Computed values

## Ni5O8 in C2/m
DFT (PBEsol) results
remark: not the ground state; doubtful; without LO-TO splitting
highest zone-center phonon frequency: 646 cm⁻¹

## HfTiMoNi in P4mm, no. 99
PET-OMat-S (machine-learned potential) results
remark: without LO-TO splitting
highest zone-center phonon frequency: 264 cm⁻¹

## Fe₅Pt₃Pd₂ in P4/mmm, no. 123
EAM (force field) results
remark: without LO-TO splitting
highest zone-center phonon frequency: 239 cm⁻¹

## Pd3Au3Ga2 in P-62m
PET-MAD-S 1.6 (machine-learned potential) results
remark: without LO-TO splitting
highest zone-center phonon frequency: 194 cm⁻¹